CuAl11 intermetallic (C2/m)
functional: EAM (force field)
VRH shear modulus G: 27.08 GPa
aggregate Young's modulus Y (VRH): 73.04 GPa
VRH Poisson's ratio: 0.349
aggregate compressional wave velocity V_P: 6.198 km/s
transverse elastic wave velocity in the polycrystal: 2.988 km/s
θ_D from the mean sound velocity: 393.3 K

V4AlSe8 (F-43m), (001) surface, 15.1 Å film
functional: HSE06
remark: doubtful: the cells may be in different spin or electronic states, so their differences needn't come from the stated change
computed electronic band gap: 1.2 eV

Ge3Si (Pmma)
functional: HISS+SOC
computed largest spacing between adjacent energy levels near the Fermi level: 1.095 eV
computed occupied-unoccupied gap: 1.095 eV

PdSi3P2 (P1), In_Si (site 6 of 6), 1 of 18 replaced
functional: HSE06
computed occupied-unoccupied gap: 0.000 eV

AgAuPdSn intermetallic (F-43m), (110) slab, film thickness 9.2 Å
functional: GGA-PBEsol
computed electronic band gap: 0.0 eV

titanium niobium germanide (Ti2NbGe2) (P4/mbm), (100) slab, film thickness 13.6 Å
functional: HSEsol
DOS near E_F (about ±0.2 eV): 0.509 states/eV per atom

magnesium platinum palladium germanide (MgPtPdGe) (F-43m), (110) slab, film thickness 6.6 Å
functional: r²SCAN
surface energy per unit area: 0.9 J/m²

barium ruthenium phosphide (BaRuP) (P4/nmm), (101) slab, film thickness 11.2 Å
functional: HSE06
vacuum work function: 3.1 eV

iron silicide (Fe5Si) (Cmmm)
functional: GGA-PBEsol
mean atomic volume: 11 Å^3/atom

FrLuS2 (R-3m), (11-20) surface, 6.0 Å film
functional: HSE06
average nearest-neighbor distance: 2.852 angstrom
height difference between the highest and lowest nuclei in the film: 5.234 angstrom
shortest interatomic contact: 2.537 angstrom

copper mercury fluoride (CuHgF5) (C2/m), Ag_Hg, 1 of 4 replaced
functional: r²SCAN+D3(BJ)-ATM
substitution energy E_sub: 0.8 eV

NbMo3Se6Te2 (P3m1), P_Te (site 1 of 2), 1 of 8 replaced
functional: r²SCAN+rVV10
substitution energy E_sub: 0.5 eV

hafnium nickel germanide (HfNiGe) (P63mc), (10-10) slab, film thickness 14.0 Å
functional: r²SCAN
average nearest-neighbor distance: 2.474 angstrom
height difference between the highest and lowest nuclei in the film: 12.95 angstrom
shortest interatomic contact: 2.368 angstrom

Ca2Zn7Al intermetallic (P-4m2), Sc_Ca, 1 of 8 replaced
functional: r²SCAN+SOC
remark: doubtful: it includes the strain energy of another functional's geometry
substitution energy E_sub: 0.1 eV

yttrium iridium gallium silicide (YIr2GaSi) (P4/nmm), (100) slab, film thickness 4.1 Å
functional: HSE12s
remark: doubtful
vacuum work function: 4.2 eV

hafnium titanium oxide (Hf3TiO8) (P-43m), F_O (3-fold site), 1 of 16 replaced
functional: GGA-PBEsol
net spin magnetic moment per cell: 1 μ_B
maximum local spin moment: 0.340 μ_B